When an In atom (with a share of the trapped electrons; neighbours O at 2.16, 2.19 and 2.30 Å; nearest metal In at 2.90 Å; 3.25 Å from the defect) at an O vacancy holding one H (charge -1; as H on metal; the missing O was bonded to 2 In and 1 Ga; nearest metals Ga at 1.8 Å, In at 2.2 Å, Zn at 2.7 Å, Ga at 3.0 Å and In at 3.2 Å) in amorphous InGaZnO4 of low density (4.75 g/cm³) is calculated with LAK on r2SCAN geometries (remark: such values missed their lab check, which had only other elements; a learned potential made the glass; it may ionize in a larger cell; metals trap two of the electrons, and in HSE06 such forms are almost never as stable as charge +1), the quadrupole coupling C_Q of ¹¹⁵In is -326 MHz and the field-gradient asymmetry η is 0.28.